Calculated properties

compound	symmetry	system	functional	result	experiment
Ni3Sn4	C2/m	(201) surface, no spin	PBEsol	specific surface energy 1.16 J m-2	-
NaCl-type CaSe	-	-	r²SCAN+rVV10	modulus of rigidity (G) 37.3 GPa; Young's modulus 90.9 GPa	-
GaMgAgTe₃	Cc	-	r²SCAN	average volume per atom 31.8 A^3/atom	-
bcc Ta	-	(100) face	r²SCAN	specific surface energy 2.67 J m-2	Ta (Im-3m): mean surface energy = 2.5 J/m² (at the melting point)
Zr₅ScN₆	C2/m	-	a learned potential, Reuss's bound at 300 K, on a structure that the potential relaxed and DFT didn't	MLFF Reuss bound on the bulk modulus at T = 300 K 256.9 GPa	-
Cs2Li3GaO4	Ibam	-	a fit to the RPA's screening (on r²SCAN's bands)	inverse screening length μ 1.32 Å⁻¹	-
Cd₃Te₂Se	Cc	-	r²SCAN+rVV10	modulus of rigidity (G) 14 GPa; Young's modulus 38 GPa	-
MgRhSb	F-43m	-	r²SCAN	K0 107 GPa	-
HfSr₂S₄	Pbam	-	r²SCAN+rVV10	average volume per atom 24.6 A^3/atom	-
CoSr₂N₂	I4/mmm	-	r²SCAN	maximum local magnetic moment 2.06 μB; net magnetization 0.00 T; energy of the lowest non-ferromagnetic order relative to the ferromagnetic state -11 meV per magnetic atom	-
Ga₂CuAsTe₂	I4̄m2	-	r²SCAN	K0 60 GPa	-
Sc2Fe3Al	P63/mmc	(0001) surface	r²SCAN	work function 3.38 eV	-
wurtzite GaN	P6₃mc	-	diffusion Monte Carlo on cohesion (with LDA's fixed nodes)	DMC cohesive energy 4.71 eV/atom	cohesive energy = 204.7 kcal/mol (298 K)
BaTe₄O₉	C2/c	-	derived from G0W0@HSE06	G₀W₀ quasiparticle gap opening relative to HSE06 1.05 eV	-
Ti₅BaO₁₁	P2₁/c	-	r²SCAN+U	K0 141 GPa	-
Cr₈O₂₁	P1̄	-	r²SCAN+U	density 3.08 g/cm3; energy relative to competing phases 38 meV atom⁻¹	-